Q: What does HSE06-D3(BJ)//r2SCAN+rVV10 give for the reaction HfI3* + F* → Hf vacancy + HfFI3(g) at a top Hf atom (originally bonded to 6 F) on a-HfOF<sub>2</sub> (1.39 nm² cell) (remark: not checked against measurements; a state may be metastable; one site of one small amorphous model)?
A: The E<sub>des</sub> of the etch product is 2.52 eV.

Q: What does RPBE give for a single S adatom on Ir(111) (remark: the same calculation in r2SCAN+rVV10 missed its lab check on barriers)?
A: The E<sub>a</sub> for hopping along the fast-diffusion direction is 0.642 eV.

Task: estimate the rev-vdW-DF2//r2SCAN+rVV10 result for the etch step (*Si)SiF3 + F2(g) → *SiF + SiF4(g) (F2 breaking the last Si-Si back bond; once the site has reacted with 2 F2) on (110) surface of silicon with every outermost atom terminated by a single fluorine atom (1.25 nm² cell) (remark: not checked against measurements; may include the relief of strain in an etched pit).
Answer: relative energy of the separated products (separated reactants = 0) -8.66 eV

Task: estimate the r2SCAN + Kubo-Greenwood on PBEsol geometries result for randomly placed Nb atoms on Cu sites in Cu (Fm-3m) (2.9 per 100 lattice sites, atoms at rest, averaged over directions).
Answer: residual resistivity ρ<sub>0</sub> 39.7 μΩ-cm and ratio of residual resistivity ρ<sub>0</sub> to defect content 14 μΩ cm per % of sites